Computed values

Calculations on the reaction AlEt3 → C6H14Al* + H* (by C-H scission; AlEt3 = triethylaluminium) at a full inhibitor layer of butanethiol (bound by BuSH → C4H9S* + ½ H2; 5.9 per nm²), less one molecule per cell, on Mo (110), bare (1.54 nm² supercell, gas pressure 10 Pa) with transition-state theory on optB88-vdW//r²SCAN+rVV10 (remark: not checked against measurements; an unconfirmed saddle; the inhibitors move aside, over an unknown barrier; the top may be a constrained point on the way into the layer; with estimated vibrations) yield a Arrhenius activation energy of the reaction from the adsorbed state (250 °C) of 2.02 eV, a log10 of the rate constant of the reaction from the adsorbed state in s⁻¹ (250 °C) of -8.8, a log10 of the reverse rate constant in s⁻¹ (250 °C) of 8.1 and a log10 of the reaction probability per collision (250 °C) of -19.8.
Calculations on an unsupported 6-cation-layer slab model of the brookite TiO2 (100) surface (indexing cell 9.2 Å × 5.4 Å × 5.1 Å, H2O uptake of 3 per 28 Å² per side) with LDA on r²SCAN+rVV10 geometries (remark: not checked against measurements; some molecules are loosely bound and turn easily; sensitive to the arrangement of H) yield a magnitude of the difference between its faces' vacuum levels of 0.02 eV.
Calculations on the F_i defect in hexagonal Ru in P6_3/mmc, hexagonal with DFT (PBEsol) (remark: not checked against measurements) yield a formation energy relative to that of F's most stable site of 1.38 eV.
With r2SCAN meta-GGA, we obtain for a Ga atom (bonded to 5 O; 3.51 Å from the defect) at an O vacancy holding one H (charge -1; as H on metal; the missing O was bonded to 1 In and 3 Zn; nearest metals In at 1.6 Å, In at 1.8 Å, Zn at 2.0 Å, Zn at 3.6 Å and In at 3.9 Å) in a-InGaZnO4 cooled at a rate of 270 × 10¹² K/s (remark: such values missed their lab check; a learned potential made the glass; metals trap two of the electrons, and in HSE06 such forms are almost never as stable as charge +1; includes a lasting rearrangement of the glass) a quadrupole coupling C_Q of ⁷¹Ga of -17.2 MHz and a field-gradient asymmetry η of 0.72.
With HSE06 on r²SCAN+rVV10 geometries, we obtain for the ML HfSe2/ML Ga2Se3 vdW heterostructure (Ga2Se3 in the polar α-In2Se3 phase) (1x1 on 1x1, misfit strain in the polar layer, its P away from HfSe2, 6-coordinate side at the interface) (remark: not checked against measurements) a valence band maximum relative to the vacuum above (at Γ) of -6.106 eV, a share of the valence band maximum on layer 1 from the bottom of 0.00 %, a share of the valence band maximum on layer 2 from the bottom of 100 %, a conduction band minimum relative to the vacuum above (at M) of -4.874 eV, a share of the conduction band minimum on layer 1 from the bottom of 12 % and a share of the conduction band minimum on layer 2 from the bottom of 88 %.
With DD-r²SCAN + one-dimensional multiphonon theory with HSE06 coupling, we obtain for H_i–O_i in beta-Si3N4 (total magnetic moment 1 μB for q = -2 and 0 μB for q = -3, metastable configuration at q = -3) (remark: one charge is never the lowest (negative U); the pair isn't bound at some charges; the repulsion is overstated; such values missed their lab check badly, and real capture can be far faster) a direct multiphonon capture cross-section at 300 K (electron capture at charge -2) of 3.5e-23 cm².
With scalar-relativistic r²SCAN, we obtain for the isolated neutral Ne–Ge diatomic system (lowest electronic state found, head-on collision, vs. center-of-mass energy) (remark: not checked against measurements) a distance of closest approach (at 1 eV) of 1.884 Å, a distance of closest approach (at 3 eV) of 1.616 Å, a distance of closest approach (at 10 eV) of 1.333 Å, a distance of closest approach (at 30 eV) of 1.098 Å, a distance of closest approach (at 100 eV) of 0.862 Å and a distance of closest approach (at 300 eV) of 0.644 Å.
With DD-r²SCAN, we obtain for the Se_Si defect in diamond cubic Si in Fd-3m, cubic (minimum-energy configuration at every charge state) a relaxation volume (charge 0) of 4.2 Å³, a slope of the formation energy with tensile biaxial strain in the (001) plane (charge 0) of -33 meV/% and a slope of the formation energy with tensile strain under uniaxial stress along [110] (charge 0) of -15 meV/%.
With r²SCAN+rVV10, we obtain for a neutral O atom on N's site in clean GaN(10-10) under +3.0% biaxial strain (1.40 nm² surface cell) (remark: includes a rearrangement of the surface) a Bader charge of the O atom (in the fourth atomic layer) of -1.34 e.
Calculations on the reaction Ru(tmm)(CO)3 → Ru(tmm)(CO)2* + CO (Ru(tmm)(CO)3 = tricarbonyl(trimethylenemethane)ruthenium) at a full inhibitor layer of benzotriazole (bound by benzotriazole + OH* → C6H4N3* + H2O; 2.1 per nm²), less one molecule per cell, on amorphous SiO2 with 4.1 OH/nm² (1.45 nm² supercell, gas pressure 10 Pa) with transition-state theory on rev-vdW-DF2//r²SCAN+rVV10 (remark: not checked against measurements; a lower path may exist; from a constrained structure, not a true saddle; one patch of a glass that a learned potential made; the reference layer relaxed to a lower form; the slab has a lower form; with estimated vibrations) yield a log10 of the rate constant of the reaction from the adsorbed state in s⁻¹ (250 °C) of -8.6.
With HSE06 hybrid DFT, we obtain for LaIrSi3 in I4mm (r2SCAN structure) a ballistic conductance per area (across the (001) plane) of 0.366 ×10¹⁵ S/m², a ballistic conductance per area (across the (100) plane) of 0.365 ×10¹⁵ S/m², a ballistic conductance per area (across the (110) plane) of 0.373 ×10¹⁵ S/m², a ballistic conductance per area (across the (101) plane) of 0.379 ×10¹⁵ S/m² and a ballistic conductance per area (across the (111) plane) of 0.373 ×10¹⁵ S/m².
Calculations on the reactant complex of the gas-phase oxidative addition RhCp(CO) + HI → RhHCpI(CO) (singlet) with r²SCAN-D4//ωB97X-D3(BJ) (remark: not checked against measurements) yield an enthalpy at 298 K relative to the separated reactants of -105.2 kJ/mol.